Calculated properties

Formula; Space group; System; Method; Remark; Result
Ge2Si3; Imma, No. 74; +2% biaxial strain in (010), no Poisson relaxation; MACE-MPA-0 (machine-learned potential); -; "energy relative to the unstrained structure 9.701 meV per atom; average in-plane stress (tensile positive) 3.457 GPa"
Hf6Co4Cu5Au; Amm2, No. 38; uniaxial strain ∥ [001]: -2.4%; CHGNet 0.3.0 (machine-learned potential); -; "energy relative to the unstrained structure 1.862 meV per atom; longitudinal stress in uniaxial tension (+) or compression (−) -1.534 GPa"
CuGePS; R3m, No. 160; shear strain of +4.5% between the [0001] and [1-100] directions; HSE06; -; "energy relative to the unstrained structure 4.960 meV per atom; shearing stress (τ) 1.851 GPa"
Zn6Hg2S6TeSe; Imm2, No. 44; (001) in-plane biaxial strain of +1.6%; Stillinger-Weber (force field); -; "energy relative to the unstrained structure 3.572 meV per atom; average in-plane stress (tensile positive) 1.573 GPa"
silicon (Si); Ia-3, No. 206; uniaxial strain ∥ [110]: +3%; spline MEAM (force field); -; "energy relative to the unstrained structure 8.098 meV per atom; longitudinal stress in uniaxial tension (+) or compression (−) 4.482 GPa"
VFe2Al; Fm-3m, No. 225; (001) in-plane biaxial strain of +0.5%; r²SCAN; -; "energy relative to the unstrained structure 0.874 meV per atom; average in-plane stress (tensile positive) 2.548 GPa"
NbRu2Al3; P4/mmm, No. 123; shear strain of +2.25% between the [001] and [100] directions; PET-OMat-S (machine-learned potential); -; "energy relative to the unstrained structure 2.475 meV per atom; shearing stress (τ) 2.413 GPa"
Ga2IBr; C2/m, No. 12; (001) in-plane biaxial strain of -2.4%; PET-MAD-S 1.6+D3(BJ) (machine-learned potential); -; "energy relative to the unstrained structure 6.413 meV per atom; average in-plane stress (tensile positive) -1.292 GPa"
BaSrAgBi; F-43m, No. 216; (111) in-plane biaxial strain of -1%; LDA; -; "energy relative to the unstrained structure 1.441 meV per atom; average in-plane stress (tensile positive) -0.688 GPa"
Co7Pt; Fm-3m, No. 225; +3% biaxial strain in (001), no Poisson relaxation; EAM (force field); -; "energy relative to the unstrained structure 22.77 meV per atom; average in-plane stress (tensile positive) 10.01 GPa"
CoNi4Cu3; P2/m, No. 10; +2% biaxial strain in (001), no Poisson relaxation; HSE06; doubtful; "energy relative to the unstrained structure 8.843 meV per atom; average in-plane stress (tensile positive) 5.591 GPa"
Mg6Si2NF; Fm-3m; +1.6% biaxial strain in the (111) plane, other dimensions held; PET-MAD-S 1.6 (machine-learned potential); -; "energy relative to the unstrained structure 4.419 meV per atom; average in-plane stress (tensile positive) 2.773 GPa"
CsHgNO3Cl2; P63/mmc, No. 194; (10-10) in-plane biaxial strain of +1%; PBEsol; -; "energy relative to the unstrained structure 0.035 meV per atom; average in-plane stress (tensile positive) 0.186 GPa"
NbMo2CrN2; P4mm, No. 99; (001) in-plane biaxial strain of +1%; SevenNet-0 (machine-learned potential); -; "energy relative to the unstrained structure 1.952 meV per atom; average in-plane stress (tensile positive) 2.545 GPa"
WPd6Ga; P4/mmm; +1% biaxial strain in the (100) plane; MACE-MPA-0 (machine-learned potential); -; "energy relative to the unstrained structure 2.216 meV per atom; average in-plane stress (tensile positive) 2.277 GPa"
ZnGaSnBi3; Imm2, No. 44; shear strain of +4.5% between the [001] and [100] directions; SevenNet-l3i5 (machine-learned potential); -; "energy relative to the unstrained structure 1.269 meV per atom; shearing stress (τ) 0.279 GPa"